## gaseous PdMe2(PMe3)⁺, doublet, rearranged, cation of: dimethyl(trimethylphosphine)palladium
ωB97X-D3(BJ) results
zero-point energy: 5.206 eV

## gaseous NiCl2(tmeda)⁻, doublet, rearranged, anion of: dichloro(tetramethylethylenediamine)nickel
ωB97X-D3(BJ) results
zero-point energy: 6.207 eV

## gaseous WCl5(NEt2)⁻, doublet, anion of: pentachloro(diethylamido)tungsten
ωB97X-D3(BJ) results
zero-point energy: 4.003 eV

## gaseous WCl5(py)⁻, triplet, anion of: pentachloro(pyridine)tungsten
ωB97X-D3(BJ) results
zero-point energy: 2.667 eV

## gaseous Hf(CF3)(NMe2)3, name: tris(dimethylamido)(trifluoromethyl)hafnium
ωB97X-D3(BJ) results
zero-point energy: 7.053 eV

## gaseous BMe2(CH2SiMe3), name: dimethyl(trimethylsilylmethyl)borane
ωB97X-D3(BJ) results
zero-point energy: 5.909 eV

## gaseous FeCpMe(CO)2, name: dicarbonyl(cyclopentadienyl)(methyl)iron
ωB97X-D3(BJ) results
zero-point energy: 3.838 eV

## gaseous MnCp(CO)(NCMe)⁺, sextet, cation of: (acetonitrile)(carbonyl)(cyclopentadienyl)manganese
ωB97X-D3(BJ) results
remark: a ground state's spin is unsure
zero-point energy: 3.754 eV

## gaseous Hf(OMe)4(py), name: tetramethoxo(pyridine)hafnium
ωB97X-D3(BJ) results
zero-point energy: 7.011 eV

## gaseous Fe(C6H6)(C4H6)⁻, doublet, anion of: (benzene)(butadiene)iron
ωB97X-D3(BJ) results
remark: the ion is at best metastable
zero-point energy: 5.093 eV

## gaseous Mn(EtCp)(OH), name: (ethylcyclopentadienyl)(hydroxo)manganese
ωB97X-D3(BJ) results
zero-point energy: 4.150 eV

## gaseous VO(OEt)3, name: triethoxooxovanadium
ωB97X-D3(BJ) results
zero-point energy: 5.907 eV

## gaseous PMe2(OiPr)⁺, doublet, cation of: isopropoxydimethylphosphine
ωB97X-D3(BJ) results
zero-point energy: 4.775 eV

## gaseous MgCl(NEtMe)⁺, doublet, cation of: chloro(ethylmethylamido)magnesium
ωB97X-D3(BJ) results
zero-point energy: 2.999 eV

## gaseous AsCl2(hmds), name: (bis(trimethylsilyl)amino)dichloroarsine
ωB97X-D3(BJ) results
zero-point energy: 6.394 eV

## gaseous SbCl2(OtBu)⁻, doublet, anion of: (tert-butoxo)dichloroantimony
ωB97X-D3(BJ) results
zero-point energy: 3.472 eV

## gaseous TeCl(NiPr2), name: chloro(diisopropylamido)tellurium
ωB97X-D3(BJ) results
zero-point energy: 5.382 eV

## gaseous SePhCl⁺, doublet, cation of: chloro(phenyl)selenium
ωB97X-D3(BJ) results
zero-point energy: 2.530 eV

## gaseous Pt(vtms)(CO)2⁺, doublet, cation of: dicarbonyl(vinyltrimethylsilane)platinum
ωB97X-D3(BJ) results
zero-point energy: 4.677 eV

## gaseous SbCl3(SMe2)⁺, doublet, in loosely held pieces, cation of: trichloro(dimethyl sulfide)antimony
ωB97X-D3(BJ) results
zero-point energy: 2.187 eV

## gaseous CoCp(CO)(thf)⁻, doublet, in loosely held pieces, anion of: carbonyl(cyclopentadienyl)(tetrahydrofuran)cobalt
ωB97X-D3(BJ) results
zero-point energy: 5.696 eV